First-principles data

According to optB88-vdW//rev-vdW-DF2, the reaction Rh(C2H4)(acac)* → Rh(acac)* + C2H4* on Rh(211) (acac: acetylacetonate) (remark: this method puts whole depositions too far uphill) has a reaction energy (each species adsorbed separately) of -0.36 eV.
According to DFT (r2SCAN), Be_C in 4H-silicon carbide (P63mc) (4H polytype, Be displaced from the quasi-cubic C site into a vacancy-interstitial-like configuration, q = +4) has a distance from Be to Si (the 6th nearest Si among the neighbors of Be and of its starting site) of 2.40 Å, a stretching force constant between Be and Si (the 6th nearest Si among the neighbors of Be and of its starting site) of 2.6 eV/Å², a distance from Be to Si (the 7th nearest Si among the neighbors of Be and of its starting site) of 4.00 Å and a stretching force constant between Be and Si (the 7th nearest Si among the neighbors of Be and of its starting site) of 1.1 eV/Å².